DFT results

With hybrid DFT (HSE06), we obtain for monoclinic CrMg$_{3}$N$_{4}$ in C2/m an average distance from Cr to its 4 nearest neighbors of 1.728 Å.